{"formula": "YCrUO6", "sg": "P-31c, No. 163", "xc": "HSE06", "calculated least direct gap [eV]": 3.27, "calculated band gap with spin-orbit coupling [eV]": 3.09}
{"formula": "RbNa2AgBr4", "sg": "Cmcm", "xc": "HSE06", "calculated least direct gap [eV]": 4.16, "calculated band gap with spin-orbit coupling [eV]": 4.09}
{"formula": "NaSm3GeS7", "sg": "P63", "xc": "HSE06", "remark": "4f levels left out", "calculated least direct gap [eV]": 3.22}
{"formula": "CsK2SbS4", "sg": "I-42m, No. 121", "xc": "r2SCAN+rVV10", "calculated least direct gap [eV]": 2.77, "calculated band gap with spin-orbit coupling [eV]": 2.76}
{"formula": "Ca2MgTcO6", "sg": "P21/c, No. 14", "xc": "HSE06", "calculated least direct gap [eV]": 1.42}
{"formula": "C12H14B2F8N2", "sg": "P21/c, No. 14", "xc": "HSE06", "calculated least direct gap [eV]": 4.03, "calculated band gap with spin-orbit coupling [eV]": 4.03}
{"formula": "Sr3Ca2(PO4)3F", "sg": "P1, No. 1", "xc": "HSE06", "calculated least direct gap [eV]": 7.26, "calculated band gap with spin-orbit coupling [eV]": 7.25}
{"formula": "Ca2(CO3)F2", "sg": "Pbcn, No. 60", "xc": "HSE06", "calculated least direct gap [eV]": 7.42, "calculated band gap with spin-orbit coupling [eV]": 7.39}